Computed values

[mTASK] Ba2Ir3O9 in I23: electronic DOS in a window of about ±0.4 eV centered on the Fermi energy = 0.481 states/eV per atom
[GGA-PBEsol] Mn2CoGe in F-43m, Si atom occupying a Ge lattice site, 1 out of 8 (remark: doubtful): electronic DOS in a window of about ±0.4 eV centered on the Fermi energy = 0.772 states/eV per atom, spin polarisation in the vicinity of the Fermi level = 64.67 %